1. Sr3PtO4 in I4/mmm: WC calculated electronic band gap 1.9 eV
2. tetragonal ordered Hf0.5Ti0.5O2 in I41md, no. 109, +1.2% uniaxial strain along [001]: HSE calculated electronic band gap 4.0 eV [experiment: Hf0.5Ti0.5O2 (orthorhombic, Pbcn): optical gap = 3.42 eV (film, annealed, indirect allowed transition, XPS Hf:Ti 0.38:0.62, optical absorption)]